DFT results

crystal; symmetry; functional; remark; ΔH_mix relative to Pd5Zn (C2/m) and Pd5Hg (C2/m) [meV/atom]
Pd10ZnHg; C2/m; rev-vdW-DF2; doubtful: it includes the strain energy of another functional's geometry; -0.182